Computed values

1. RbKCu₂H₄ (F4̄3m, no. 216): HSE06 hybrid DFT (remark: doubtful: the cell and its end members may not have kept one structure) energy of mixing from KCuH2 and RbCuH2 in the I-42d structure 4.058 meV/atom